| Crystal | System | Functional | Remark | Initial-state contribution to the O 1s binding energy shift from the average over O atoms in the defect-free film [eV] | Initial-state ΔBE(O 1s) vs. the same atom without the defect [eV] |
|---|---|---|---|---|---|
| am-InGaZnO4 | O atom (bonded to 2 In and 1 Ga; 3.06 Å from the defect) at interstitial H (charge +1; as a hydroxyl; nearest metals In at 2.4 Å, In at 2.6 Å, Ga at 2.9 Å, In at 3.0 Å and Ga at 3.1 Å) | DFT (r2SCAN) | not checked against measurements; a learned potential made the glass; without the cell's charged background, about 0.2 eV higher per unit of positive charge; with the core hole its sign may differ | -0.31 | 0.04 |